First-principles data

We ran r²SCAN on Ar(i) in C-type La2O3 (remark: the guest may have taken a host atom's site) and found that its nearest-neighbour Ar–O distance, charge state +2 is 2.74 Å.